AgCrZrS4 (P2/m, #10) by DFT (r2SCAN) → hole eff. mass (9° from [101]) 0.25 m0, hole eff. mass (7° from [10−1]) 0.77 m0, m_h* (∥ b) 1.7 m0
Ba2Ag6ZnGa (R-3m, #166) by DFT (r2SCAN) → L* 84, CIE a* -2, colour coordinate b* 12, C* (CIELAB color) 12